Simulation summary

Formula, Space group, System, Functional, Shear modulus μ [GPa], Modulus of elasticity in tension [GPa]
KBC7, P-6m2, NM calculation, r2SCAN, 68, 168
LiWS2, P-1, -, r2SCAN, 57.7, 143